cubic yttrium oxide, defect pair of Hf substituting for Y and Al substituting for Y, charge +1, C1 symmetry, local vibrational mode: the 2nd highest of 2 found about its light atoms, mostly of atoms other than the defect's Al by r²SCAN (remark: its lab check passed, but had no case like this; the structure may be metastable in r2SCAN) -> harmonic vibrational frequency 656 1/cm, harmonic vibrational frequency with ¹⁸O substituted for ¹⁶O at an O site 1.82 Å from the defect Al atom 639 1/cm